Simulation summary

[RPBE] a single B adatom on bare TiN(111), ending in Ti (remark: not checked against measurements; the program warned about an electronic state; the slab's magnetism may be an artefact): E_ads (vs. isolated atom, negative = bound) = -5.235 eV